Computed values

Si-site Mn (MnSi) in zinc-blende Si0.5Ge0.5 (an ordered alloy, charge 0, spin 3/2, about C3v symmetry, nucleus: Si with 4 Ge at 2.37 to 2.40 Å, 4.01 Å from the atom with the most spin, mean of 3 alike) was studied in r2SCAN on HSE06 geometries (remark: may be spin-contaminated; sensitive to the k-mesh), where its atomic spin population (Voronoi partitioning) equals 0.012 electrons.
Zr-site Pb (PbZr) in baddeleyite (zirconia) (charge +1, spin 1/2, about C1 symmetry, nucleus: Pb with 7 O at 2.09 to 2.49 Å, part of the defect, 2.49 Å from the atom with the most spin) was studied in hybrid DFT (HSE06), where its atomic spin population (Voronoi partitioning) equals -0.001 electrons, its integrated s spin density inside the atomic PAW sphere equals -0.005 electrons, its local p-channel spin population (PAW-sphere projection) equals -0.004 electrons and its d-orbital spin population in the atom's PAW sphere equals 0.005 electrons.
Within PBEsol on HSE06 geometries, Ca in an interstitial position (Ca_i) in diamond cubic silicon (charge 0, spin 1, about C3v symmetry, nucleus: Si with 4 Si at 2.36 Å, 7.07 Å from the atom with the most spin, mean of 6 alike) (remark: probably depends on the cell's size) is found to have an atomic spin population (Voronoi partitioning) of 0.006 electrons.
Sn-site Zn (ZnSn) in rutile tin dioxide in P42/mnm (charge -1, spin 1/2, about Cs symmetry, nucleus: Sn with 6 O at 2.06 to 2.07 Å, 4.8 Å from the atom with the most spin, mean of 2 alike) was studied in PBEsol on HSE06 geometries, where its atomic spin population (Voronoi partitioning) equals 0.000 electrons.
The Sc–vacancy complex (ScSi–VC) in 4H-silicon carbide (4H polytype, charge 0, spin 1/2, on the hexagonal site of C and the quasi-cubic site of Si, about Cs symmetry, nucleus: Si with 4 C at 1.88 to 1.91 Å, 3.0 Å from the atom with the most spin) was studied in DD-PBE0 on HSE06 geometries, where its atomic spin population (Voronoi partitioning) equals 0.023 electrons.
The Ge–N complex (GeY–NO) in C-type yttrium oxide (charge +3, spin 1/2, on the Y site with 6 O at a mean 2.28 Å, about C1 symmetry, nucleus: Y with 6 O at 2.18 to 2.42 Å, 3.3 Å from the atom with the most spin) was studied in hybrid DFT (HSE06), where its atomic spin population (Voronoi partitioning) equals 0.005 electrons, its integrated s spin density inside the atomic PAW sphere equals 0.001 electrons, its local p-channel spin population (PAW-sphere projection) equals 0.005 electrons, its d-orbital spin population in the atom's PAW sphere equals 0.003 electrons and its N_f↑ − N_f↓ in the atom's PAW sphere equals 0.002 electrons.
The vacancy–H complex (V_O–H_i) in hexagonal lanthanum oxide in P-3m1 (charge -3, spin 1, on the O site with 4 La at a mean 2.39 Å, about C3v symmetry, nucleus: La with 1 H at 2.29 Å and 6 O at 2.39 to 3.01 Å, with the most spin, mean of 3 alike) was studied in DD-PBE0 on HSE06 geometries (remark: not fully relaxed), where its atomic spin population (Voronoi partitioning) equals 0.215 electrons.
Within r2SCAN on HSE06 geometries, the Si–O complex (Si_Hf–O_i) in ordered Hf0.5Zr0.5O2 in Pc (polar orthorhombic phase, Hf and Zr in alternate (001) planes, charge -1, spin 1/2, about C1 symmetry, nucleus: Si with 6 O at 1.74 to 2.01 Å, part of the defect, 1.75 Å from the atom with the most spin) (remark: this charge is never the stable one) is found to have an atomic spin population (Voronoi partitioning) of -0.003 electrons.
Within PBEsol on HSE06 geometries, the La–Sc complex (LaHf–ScHf) in monoclinic hafnium oxide (charge -1, spin 1/2, about C1 symmetry, nucleus: Hf with 7 O at 2.02 to 2.30 Å, 3.82 Å from the atom with the most spin) (remark: this charge is never the stable one) is found to have an atomic spin population (Voronoi partitioning) of 0.004 electrons.
The Be–In complex (BeGa–InGa) in wurtzite gallium nitride in P63mc (charge 0, spin 1/2, about C1 symmetry, nucleus: In with 4 N at 2.10 to 2.12 Å, part of the defect, 3.82 Å from the atom with the most spin) was studied in hybrid DFT (HSE06), where its atomic spin population (Voronoi partitioning) equals 0.000 electrons.
Within DD-PBE0 on HSE06 geometries, a vacancy of P next to interstitial H in zinc-blende GaP in F-43m (charge -1, spin 1/2, about Cs symmetry, nucleus: Ga with 1 H at 1.59 Å and 3 P at 2.35 to 2.38 Å, 3.75 Å from the atom with the most spin) is found to have an atomic spin population (Voronoi partitioning) of 0.034 electrons.
Os on C's site in C in Fd-3m (charge +1, spin 1/2, about D2d symmetry, nucleus: C with 4 C at 1.53 to 1.54 Å, 5.05 Å from the atom with the most spin, mean of 4 alike) was studied in r2SCAN on HSE06 geometries (remark: another electronic state than HSE06's), where its atomic spin population (Voronoi partitioning) equals 0.000 electrons.
Within r2SCAN on HSE06 geometries, Al-site Ru (RuAl) in corundum (alumina) (charge +1, spin 1, about C1 symmetry, nucleus: Ru with 6 O at 1.93 to 1.99 Å, part of the defect and with the most spin) is found to have an atomic spin population (Voronoi partitioning) of 1.502 electrons.
Within DD-PBE0 on HSE06 geometries, O-site F (FO) in zircon (ZrSiO4) (charge 0, spin 1/2, about Cs symmetry, nucleus: Si with 4 O at 1.63 to 1.64 Å, 3.65 Å from the atom with the most spin) (remark: this charge is never the stable one) is found to have an atomic spin population (Voronoi partitioning) of 0.002 electrons.
The B–Ge complex (BSi–GeSi) in beta-silicon nitride (charge 0, spin 1/2, about Cs symmetry, nucleus: Si with 4 N at 1.70 to 1.81 Å, 1.81 Å from the atom with the most spin) was studied in r2SCAN on HSE06 geometries, where its atomic spin population (Voronoi partitioning) equals -0.001 electrons.
The C–Cu complex (C_O–Cu_i) in alpha-quartz silica (charge +2, spin 1/2, about C1 symmetry, nucleus: Si with 3 O at 1.57 to 1.68 Å and 1 C at 1.84 Å, 1.84 Å from the atom with the most spin) was studied in hybrid DFT (HSE06) (remark: may be spin-contaminated), where its atomic spin population (Voronoi partitioning) equals 0.027 electrons, its integrated s spin density inside the atomic PAW sphere equals -0.003 electrons, its local p-channel spin population (PAW-sphere projection) equals -0.003 electrons and its d-orbital spin population in the atom's PAW sphere equals 0.010 electrons.